| Compound | Space group | Case | Method | Result |
|---|---|---|---|---|
| hexagonal NaLiB2C2 | P-6m2, no. 187 | uniaxial strain ε = +3% along [0001] | MS2 | mean electron mass 1.11 m_e |
| monoclinic SrBa2PbTe4 | P2/m, no. 10 | - | hybrid DFT (HSE06) | calculated band gap 2.6 eV |
| orthorhombic Zr2WGe6 | C222, no. 21 | - | DFT (r2SCAN) | bulk modulus 139 GPa |
| orthorhombic Ta3Nb | Cmcm, no. 63 | - | PET-MAD-S 1.6 (machine-learned potential) | lowest optical phonon at the zone centre (negative if imaginary) 78.34 cm⁻¹ |
| orthorhombic Fe5CoNi6 | Immm, no. 71 | - | PET-OMat-S (machine-learned potential) | bulk modulus 175 GPa |
| half-Heusler HfPtPb | - | - | AM05 | mean electron mass 0.71 m_e |
| orthorhombic PuGe | Pnma, no. 62 | biaxial ε∥ = +1%, (100) plane | HSE12 | calculated band gap 0.0 eV |
| cubic TiTaFeCo | F-43m, no. 216 | biaxial ε∥ = -1%, (001) plane | r²SCAN+SOC | net moment 0.5 μB/atom |
| Ag2MgSnSe2Te2 | C2 | - | mBJ | hole mass (harmonic mean over directions) 0.410 m_e |
| rhombohedral YAuO3 | R-3c, no. 167 | - | DFT (r2SCAN) | reflectance at 589 nm 9.830 %; refractive index at 589 nm 0.905; extinction coefficient at 589 nm 0.621; refractive index at 193 nm 2.058; extinction coefficient at 193 nm 1.060 |
| monoclinic BaMg2Si2O7 | C2/c, no. 15 | +2% strain along [100], no Poisson relaxation | r²SCAN+D3(BJ)-ATM+SOC | hole mass (harmonic mean over directions) 5.766 m_e; energy relative to the unstrained cell 1.638 meV/atom; uniaxial stress, positive in tension 1.916 GPa |
| orthorhombic Y4Pt3Ga | Pmm2, no. 25 | biaxial ε∥ = -1%, (001) plane | r²SCAN+SOC | calculated band gap 0.0 eV |